Calculated properties

| crystal | case | method | remark | result |
|---|---|---|---|---|
| H$_2$O + Cl → HCl + OH reaction with all species adsorbed on Mo(110) | - | r²SCAN+rVV10//rev-vdW-DF2 | not checked against measurements | reaction energy relative to isolated adsorbed species, without coadsorbate interactions 1.10 eV |
| a-HfO$_2$ (6.7 OH/nm²) | reaction O-[C4H12NSi]* + HfCp2Me2 → O-Hf(C5H5)2Me* + [C4H12NSi]Me (HfCp2Me2 = bis(cyclopentadienyl)dimethylhafnium) at a full inhibitor layer of bis(dimethylamino)dimethylsilane (bound by SiMe2(NMe2)2 + H* → SiC4H12N* + C2H7N; 1.7 per nm²), 1.19 nm² cell | rev-vdW-DF2//r²SCAN+rVV10 | not checked against measurements; one patch of a glass that a learned potential made | final-state energy with products adsorbed, relative to reactants at infinite separation -0.69 eV; ΔE$_{rxn}$ (separated reactants → separated products) 0.27 eV |
| bond scission in Ta(NH)I$_2$* to give TaI$_2$* and NH* on the N-terminated ε-TaN(10$\bar{1}$1) slab | - | rev-vdW-DF2 | this method puts whole depositions too far uphill | reaction energy relative to isolated adsorbed species, without coadsorbate interactions 0.35 eV |
| the reaction C2H5* → CH3* + CH2* on Si-terminated C49-TiSi2(021) (axes a < c < b) | - | r²SCAN+rVV10//rev-vdW-DF2 | not checked against measurements | reaction energy relative to isolated adsorbed species, without coadsorbate interactions -0.14 eV |
| Rh(cyclo-CH$_2$CHCHCHCHCH)* → Rh* + cyclo-CH$_2$CHCHCHCHCH* on Rh(111) | - | r²SCAN+rVV10//rev-vdW-DF2 | this method puts whole depositions too far uphill; the slab's lower magnetic state isn't used | reaction energy relative to isolated adsorbed species, without coadsorbate interactions -0.05 eV |
| the reaction SiCl3I* → SiCl2I* + Cl* on Si-terminated TiSi(210) (axes b < c < a) | - | r²SCAN+rVV10//rev-vdW-DF2 | not checked against measurements | reaction energy relative to isolated adsorbed species, without coadsorbate interactions -1.65 eV |
| *Co(CH$_2$CHCH) → *Co + *CH$_2$CHCH on CoSi(100), Co/Si-terminated | - | optB88-vdW//rev-vdW-DF2 | this method puts whole depositions too far uphill | reaction energy relative to isolated adsorbed species, without coadsorbate interactions 0.57 eV |
| reaction Ru(CH3C(O)CHC(CH2)O)(acac)(CO)2* → Ru(acac)(CO)2* + CH3C(O)CHC(CH2)O* on Ru(10-11) | acac: acetylacetonate | r²SCAN+rVV10//rev-vdW-DF2 | this method puts whole depositions too far uphill | reaction energy relative to isolated adsorbed species, without coadsorbate interactions -0.94 eV |
| bare TiN(100) | reaction [C4H9S]* + MoOF4 → F* + [C4H9S]MoOF3* at a full inhibitor layer of butanethiol (bound by BuSH → C4H9S* + ½ H2; 5.6 per nm²), 1.78 nm² cell | optB88-vdW//r²SCAN+rVV10 | not checked against measurements; in the adsorbed product the ligand only bridges to the surface; other bonds change too; the reference layer relaxed to a lower form | final-state energy with products adsorbed, relative to reactants at infinite separation -1.02 eV |
| surface reaction AlH$_2$I_ads → AlH$_2$_ads + I_ads on IrAl(110), Al/Ir termination | - | r²SCAN+rVV10//rev-vdW-DF2 | this method puts whole depositions too far uphill; a bond is so stretched that an adsorbate may be little more than its pieces | reaction energy relative to isolated adsorbed species, without coadsorbate interactions 0.05 eV |
| reduced-density amorphous SiO$_2$ | reaction Si-O + H2O → Si-OH + H-O of one molecule with one Si-O bond, at one 1.63 Å bond picked for a low transition state and for a low product, with the attacked Si bonded to 4 O, and the leaving O to 2 Si at an angle of 160° to the bond | rev-vdW-DF2 on r²SCAN+rVV10 geometries | the same calculation in r2SCAN+rVV10 missed its lab check on reaction energies; the glass is a bond-switching model | Δ$_r$E relative to the infinitely separated molecule and glass, negative if exoergic -0.45 eV |
| a-Al$_2$O$_3$ (7.2 OH/nm²) | reaction [C5H7O2]* + Mo(PhEt)2 → [C5H7O2]Mo(PhEt)* + PhEt (Mo(PhEt)2 = bis(ethylbenzene)molybdenum) at a full inhibitor layer of acetylacetone (enol) (bound by Hacac + OH* → C5H7O2* + H2O; 3.6 per nm²), 1.11 nm² cell | r²SCAN+rVV10 | not checked against measurements; one patch of a glass that a learned potential made; the slab has a lower form | ΔE$_{rxn}$ (separated reactants → separated products) 1.40 eV |
| Si(111) with a full layer of H, one on each top Si atom | etch step (*Si)3SiH + Cl2(g) → (*Si)2SiHCl + *SiCl (Cl2 breaking the Si-Si back bond), 1.15 nm² cell | HSE06-D3(BJ)//r²SCAN+rVV10 | not checked against measurements; a ligand bridges two atoms, which the equation doesn't show; other bonds change too | reaction energy from the separated reactants to the product -0.54 eV |
| Ru(0001) surface covered by disordered RuO$_2$ with 3.8 OH/nm² (Ru native-oxide model) | reaction [C4H12NSi]* + Ru(tmm)(CO)3 → [C4H12NSi]Ru(tmm)(CO)2* + CO (Ru(tmm)(CO)3 = tricarbonyl(trimethylenemethane)ruthenium) at a full inhibitor layer of bis(dimethylamino)dimethylsilane (bound by SiMe2(NMe2)2 + H* → SiC4H12N* + C2H7N; 1.9 per nm²), less one molecule per cell,, 1.57 nm² cell | rev-vdW-DF2//r²SCAN+rVV10 | not checked against measurements; its electronic state is in doubt; one patch of a glass that a learned potential made; the separated products may be too high | ΔE$_{rxn}$ (separated reactants → separated products) 1.12 eV |
| the reaction Mo(NH2)Cl2* → Mo(HCl)(NH)Cl* on Mo/N-terminated β-Mo2N(001) | - | RPBE//rev-vdW-DF2 | this method puts whole depositions too far uphill | reaction energy relative to isolated adsorbed species, without coadsorbate interactions 1.54 eV |
| the reaction Rh(acac)(CO)* → Rh(acac)* + CO* on Al/Rh-terminated RhAl(110) | acac: acetylacetonate | optB88-vdW//rev-vdW-DF2 | this method puts whole depositions too far uphill | reaction energy relative to isolated adsorbed species, without coadsorbate interactions 0.15 eV |
| Al–I bond scission in Al(Me-amd)I2* yielding Al(Me-amd)I* + I* on the Al/Co termination of CoAl(110) | Me-amd: N,N'-dimethylacetamidinate | optB88-vdW//rev-vdW-DF2 | this method puts whole depositions too far uphill; an adsorbate has partly split; a bond is so stretched that an adsorbate may be little more than its pieces | reaction energy relative to isolated adsorbed species, without coadsorbate interactions -0.30 eV |
| surface dissociation step H$_2$O$_2$(ad) → 2 OH(ad) on nickel(111) | - | rev-vdW-DF2 | not checked against measurements | reaction energy relative to isolated adsorbed species, without coadsorbate interactions -3.62 eV |
| bare anatase TiO$_2$ (101) slab | etch step *TiCl3 + HCl(g) → *TiCl3-Cl + H (on 1 O) (HCl splitting its H-Cl bond; once the site has reacted with 3 HCl), 1.16 nm² cell | rev-vdW-DF2//r²SCAN+rVV10 | not checked against measurements; other bonds change too; the product isn't quite the equation's | reaction energy from the separated reactants to the product -0.73 eV |
| amorphous Ta2O5 with 4.7 OH per nm² | reaction O-H* + RuCpEt(CO)2 → O-Ru(C5H5)(CO)2* + C2H6 (RuCpEt(CO)2 = dicarbonyl(cyclopentadienyl)(ethyl)ruthenium), 1.27 nm² cell | ωB97M-V//r²SCAN+rVV10 | not checked against measurements; one patch of a glass that a learned potential made; the slab has a lower form | final-state energy with products adsorbed, relative to reactants at infinite separation -1.69 eV; ΔE$_{rxn}$ (separated reactants → separated products) -1.41 eV; overall reaction energy, separated reactants to separated products (annealed surface) -1.53 eV; desorption energy of the gaseous by-product 0.28 eV |
| otherwise clean Si(001)-2×1 in which one C atom sits in the nearest like top site that has no bond to the site | reaction Cl* + H* → HCl(g) (recombinative desorption) at neighbouring atoms of two dimers in one row (Si-Cl and Si-H), 2.36 nm² cell | RPBE//r²SCAN+rVV10 | not checked against measurements; a state with two lone dangling bonds may have a lower, spin-polarized form | energy of reaction to the separated products 2.08 eV |
| the reaction WCl5* + SiH3* → WCl4* + SiH3Cl* on W(110) | - | rev-vdW-DF2 | this method puts whole depositions too far uphill | reaction energy relative to isolated adsorbed species, without coadsorbate interactions -0.05 eV |
| surface reaction CH$_2$CHNH$_2$_ads → CH$_2$CHNH_ads + H_ads on NiAl(110), Al/Ni termination | - | r²SCAN+rVV10//rev-vdW-DF2 | not checked against measurements | reaction energy relative to isolated adsorbed species, without coadsorbate interactions -0.31 eV |
| bare monoclinic ZrO2(001) | etch step HCl(g) → Cl (on 2 Zr) + H (on 1 O) (HCl splitting its H-Cl bond, starting over Zr and O), 1.07 nm² cell | rev-vdW-DF2//r²SCAN+rVV10 | not checked against measurements; the surface is metastable, as it has a lower form | reaction energy from separated reactants to product -1.44 eV |